HSE gives O-deficient site (V_O) with added N close to the a-HfO2/a-InGa3Zn2O8 interface (1.4 Å from interface 1 on the amorphous InGa3Zn2O8 side) (remark: one site in one model; includes a wider rearrangement of the stack; a lower state of another sort isn't counted; a lower structure may be missing; the passivant doesn't stay bonded at the defect; its depth differs with its charge; not checked against measurements) a passivation reaction energy (negative if exothermic) exchanging atoms with N2 molecules (Fermi level at mid-gap of amorphous InGa3Zn2O8) of -0.79 eV and a passivation reaction energy (negative if exothermic) from NH3, releasing 3/2 H2 (Fermi level at mid-gap of amorphous InGa3Zn2O8) of 0.32 eV.